Simulation summary

bare Cu(111) versus amorphous Si3N4 with 4.3 NH2 and 4.3 NH per nm², initial uptake of tetrakis(tert-butoxo)hafnium with no inhibitor, gas-phase precursor at a pressure of 10 Pa by transition-state theory on r2SCAN+rVV10 (no better than guessing on published processes) (remark: this method missed its lab check on sticking probabilities; first steps on ideal surfaces, not a film's selectivity; one patch of a glass that a learned potential made; the limits are for a further step that takes 1 s or no time; the slab has a lower form; this approach missed its lab check on selectivity) -> lower bound on the orders of magnitude by which uptake is faster on Cu(111) than on Si3N4 at 350 °C -1.1, upper estimate of log10 of the uptake rate on Cu(111) relative to Si3N4 at 350 °C 2.6